First-principles data

P2O5 in contact with 3C-SiC
functional: dielectric-dependent PBE0
remark: a learned potential made the glass; this method failed its lab check
theoretical insulator gap: 8.908 eV

amorphous Si0.8Tm0.2O1.9 on Si
functional: dielectric-dependent PBE0
remark: a learned potential made the glass; this method failed its lab check; 4f levels left out
theoretical insulator gap: 8.405 eV

Sr2Y2O5 in contact with GaN
functional: dielectric-dependent PBE0
remark: a learned potential made the glass
theoretical insulator gap: 5.107 eV

Si0.7Al0.3O1.59N0.18 in contact with GaN
functional: dielectric-dependent PBE0
remark: a learned potential made the glass
theoretical insulator gap: 8.084 eV

Al0.9Si0.1O1.55 in contact with Ge
functional: dielectric-dependent PBE0
remark: a learned potential made the glass; this method failed its lab check
theoretical insulator gap: 7.500 eV

Al0.9Hf0.1O1.55 in contact with Si3Ge
functional: dielectric-dependent PBE0
remark: a learned potential made the glass; this method failed its lab check
theoretical insulator gap: 7.107 eV

Hf0.6Nb0.4O1.6N0.4 in contact with GaN
functional: dielectric-dependent PBE0
remark: a learned potential made the glass
theoretical insulator gap: 3.888 eV

Zr0.7La0.3O1.85 in contact with 4H-SiC
functional: dielectric-dependent PBE0
remark: a learned potential made the glass
theoretical insulator gap: 5.729 eV

Ta0.9Sc0.1O2.4 in contact with 1L WS2
functional: dielectric-dependent PBE0
remark: a learned potential made the glass; this method failed its lab check
theoretical insulator gap: 5.574 eV

Al2Mg2O5 in contact with Ga2AsP
functional: dielectric-dependent PBE0
remark: a learned potential made the glass; this method failed its lab check
theoretical insulator gap: 6.592 eV

AlO0.33N0.78 in contact with GaN
functional: dielectric-dependent PBE0
remark: a learned potential made the glass
theoretical insulator gap: 4.363 eV

Hf0.8La0.2O1.9 in contact with Si
functional: dielectric-dependent PBE0
remark: a learned potential made the glass; this method failed its lab check
theoretical insulator gap: 6.226 eV

BO0.33N0.78 in contact with Ge
functional: dielectric-dependent PBE0
remark: a learned potential made the glass; this method failed its lab check
theoretical insulator gap: 6.172 eV

Sc2Zr2O7 in contact with GaAs
functional: dielectric-dependent PBE0
remark: a learned potential made the glass; this method failed its lab check
theoretical insulator gap: 5.796 eV

Si0.7Sr0.3O1.7 in contact with GaN
functional: dielectric-dependent PBE0
remark: a learned potential made the glass
theoretical insulator gap: 7.923 eV

Mg0.7Hf0.3O1.3 in contact with 4H-SiC
functional: dielectric-dependent PBE0
remark: a learned potential made the glass
theoretical insulator gap: 5.996 eV